Simulation summary

formula	symmetry	system	functional	remark	result
CaTiNi2	P4/mmm, #123	-	DFT-LDA	-	DOS within ~0.2 eV of EF 0.682 states/eV per atom; mean Fermi speed 3.300 10⁵ m/s
ZrPdNiGe	F-43m, #216	-	mBEEF	-	DOS within ~0.2 eV of EF 0.461 states/eV per atom; mean Fermi speed 4.535 10⁵ m/s
Y2ZrInO	P4/mmm	-	HSE06 hybrid DFT	-	DOS within ~0.2 eV of EF 0.558 states/eV per atom
HfPtAl	P63/mmc	on the lattice of TiPtAl	DFT-LDA	-	DOS within ~0.2 eV of EF 0.475 states/eV per atom
YTiN	P4/nmm, #129	-	r2SCAN meta-GGA	-	DOS within ~0.2 eV of EF 0.684 states/eV per atom
Ca4AuCu	I422, #97	+2% biaxial strain in the (001) plane	r2SCAN meta-GGA	-	DOS within ~0.2 eV of EF 0.696 states/eV per atom; strain energy 4.979 meV atom⁻¹; direction-averaged in-plane stress σip (positive for tension) 1.274 GPa
BaAsF	Cmcm, #63	-	HSE06 hybrid DFT	doubtful	DOS within ~0.2 eV of EF 0.157 states/eV per atom
CoCuTi2	Imm2, #44	-	HSE06 hybrid DFT	-	DOS within ~0.2 eV of EF 0.330 states/eV per atom; mean Fermi speed 2.447 10⁵ m/s
BaPdSn	P63/mmc, #194	-	vdW-DF-C09	-	DOS within ~0.2 eV of EF 1.114 states/eV per atom
Hf4GaAlN2	P-6m2	-	r2SCAN+SOC	-	DOS within ~0.2 eV of EF 0.300 states/eV per atom
Ti2IrGe5	C222, #21	-	r2SCAN meta-GGA	-	DOS within ~0.2 eV of EF 0.460 states/eV per atom
hcp hafnium	-	-0.5% biaxial strain in the (10-10) plane	optB88-vdW	-	DOS within ~0.2 eV of EF 0.812 states/eV per atom; mean Fermi speed 3.925 10⁵ m/s; strain energy 0.861 meV atom⁻¹; direction-averaged in-plane stress σip (positive for tension) -1.149 GPa
BaAgZn2Ga	Imm2	-	r2SCAN meta-GGA	-	DOS within ~0.2 eV of EF 0.425 states/eV per atom; isotropically averaged Drude plasma energy 4.257 eV; mean ρ0 × λ over crystal directions 20.09 10⁻¹⁶ Ω m²
TiCuZnIn	F-43m	-	DFT (PBEsol)	doubtful: the average over energy may be far from the value at the Fermi level itself, and can even change the other way	DOS within ~0.2 eV of EF 0.601 states/eV per atom
Pb4HgS3Se2	I4mm	-	DFT-LDA	-	DOS within ~0.2 eV of EF 0.206 states/eV per atom
Mn3FeAl4	P4/mmm, #123	+3% biaxial strain in the (110) plane, other dimensions held	DFT (PBEsol)	-	DOS within ~0.2 eV of EF 0.824 states/eV per atom; maximum spin magnetic moment on a single atom 2.256 Bohr magnetons; direction-averaged in-plane stress σip (positive for tension) 8.293 GPa
In2GaN2As	P3m1, #156	-	r2SCAN meta-GGA	-	DOS within ~0.2 eV of EF 0.172 states/eV per atom
CdY2Ag	P4/mmm, #123	-2.4% biaxial strain in the (001) plane	HISS	-	DOS within ~0.2 eV of EF 0.646 states/eV per atom; mean Fermi speed 4.992 10⁵ m/s; strain energy 9.378 meV atom⁻¹; direction-averaged in-plane stress σip (positive for tension) -1.715 GPa
IrPt3Rh4	R-3m	at 1.5 GPa	HSE06 hybrid DFT	-	DOS within ~0.2 eV of EF 1.134 states/eV per atom
CdYAl	P63/mmc, #194	-	WC	-	DOS within ~0.2 eV of EF 0.682 states/eV per atom
CrAg8	I4/mmm, #139	-	r2SCAN meta-GGA	-	DOS within ~0.2 eV of EF 0.271 states/eV per atom; spin polarisation of the electronic states near the Fermi level -11.48 %; maximum spin magnetic moment on a single atom 4.125 Bohr magnetons
Sr2MnO2Cl2	I4/mmm, #139	+0.8% uniaxial strain along [001]	r2SCAN+rVV10	-	DOS within ~0.2 eV of EF 0.127 states/eV per atom; spin polarisation of the electronic states near the Fermi level -74.06 %; maximum spin magnetic moment on a single atom 4.201 Bohr magnetons; strain energy 0.348 meV atom⁻¹; uniaxial stress (+ tensile, − compressive) 0.645 GPa
Ba2Au3	R-3m	-	DFT-LDA	-	DOS within ~0.2 eV of EF 0.469 states/eV per atom
TaZr2TiN4	Pmm2	-	rev-vdW-DF2	-	DOS within ~0.2 eV of EF 0.377 states/eV per atom